Crystal	Symmetry	Theory	Result
Tl2TeBr2Cl4	I4/m, tetragonal	r²SCAN with spin–orbit coupling	valence spin splitting 0.00 meV; valence spin splitting coefficient α 0.00 eV Å; conduction spin splitting 0.00 meV; conduction spin splitting coefficient α 0.00 eV Å
C13H19N3S2	P-1, triclinic	r²SCAN with spin–orbit coupling	valence spin splitting 0.00 meV; valence spin splitting coefficient α 0.00 eV Å; conduction spin splitting 0.00 meV; conduction spin splitting coefficient α 0.00 eV Å
C13H8N2O5	P-1, triclinic	r²SCAN with spin–orbit coupling	valence spin splitting 0.00 meV; valence spin splitting coefficient α 0.00 eV Å; conduction spin splitting 0.00 meV; conduction spin splitting coefficient α 0.00 eV Å
CsInS2O8	P-3, trigonal	r²SCAN with spin–orbit coupling	valence spin splitting 0.00 meV; valence spin splitting coefficient α 0.00 eV Å; conduction spin splitting 0.00 meV; conduction spin splitting coefficient α 0.00 eV Å
C16H12BrNO3	P-1, triclinic	r²SCAN with spin–orbit coupling	valence spin splitting 0.00 meV; valence spin splitting coefficient α 0.00 eV Å; conduction spin splitting 0.00 meV; conduction spin splitting coefficient α 0.00 eV Å
BaGeS3	P21/c, monoclinic	r²SCAN with spin–orbit coupling	valence spin splitting 0.00 meV; valence spin splitting coefficient α 0.00 eV Å; conduction spin splitting 0.00 meV; conduction spin splitting coefficient α 0.00 eV Å
CaBa2TeO6	Fm-3m, cubic	r²SCAN with spin–orbit coupling	valence spin splitting 0.00 meV; valence spin splitting coefficient α 0.00 eV Å; conduction spin splitting 0.00 meV; conduction spin splitting coefficient α 0.00 eV Å
PaAgK2Se4	P2/m, monoclinic	r²SCAN with spin–orbit coupling	valence spin splitting 0.00 meV; valence spin splitting coefficient α 0.00 eV Å; conduction spin splitting 0.00 meV; conduction spin splitting coefficient α 0.00 eV Å
ZrF4·3H2O	P-1, triclinic	r²SCAN with spin–orbit coupling	valence spin splitting 0.00 meV; valence spin splitting coefficient α 0.00 eV Å; conduction spin splitting 0.00 meV; conduction spin splitting coefficient α 0.00 eV Å
C9H20O4S2	P-1, triclinic	r²SCAN with spin–orbit coupling	valence spin splitting 0.00 meV; valence spin splitting coefficient α 0.00 eV Å; conduction spin splitting 0.00 meV; conduction spin splitting coefficient α 0.00 eV Å
C16H12O2	P21, monoclinic	r²SCAN with spin–orbit coupling	valence spin splitting 0.00 meV; conduction spin splitting 0.00 meV
cubic double perovskite MoZnSr2O6	-	r²SCAN with spin–orbit coupling	valence spin splitting 0.00 meV; valence spin splitting coefficient α 0.00 eV Å; conduction spin splitting 0.00 meV; conduction spin splitting coefficient α 0.00 eV Å